We ran optB88-vdW on cristobalite-like boron phosphate (+1.5% (100) biaxial strain) and found that its E_strain is 2.998 meV/atom and its mean in-plane stress σ_∥ (positive = tensile) is 3.023 GPa. We ran PET-OMAD-S (machine-learned potential) on 3C-silicon carbide (space group F-43m, #216) (shear strain of +1.8% between the [001] and [110] directions) and found that its E_strain is 2.324 meV/atom and its tangential stress is 4.006 GPa. We ran RPBE on sphalerite zinc selenide (+2% (111) biaxial strain) and found that its E_strain is 5.754 meV/atom and its mean in-plane stress σ_∥ (positive = tensile) is 1.818 GPa. We ran DFT (PBEsol) on GaAlN2 (space group P3m1) (+3% biaxial strain in the (0001) plane, other dimensions held) and found that its E_strain is 28.02 meV/atom and its mean in-plane stress σ_∥ (positive = tensile) is 13.01 GPa.